trigonal Rb2GeF6 [P-3m1], gap: HSE06, wavelength: 589, thickness: 500 | r2SCAN meta-GGA | computed Kane energy E_P of the lowest direct interband transition: 0.00 eV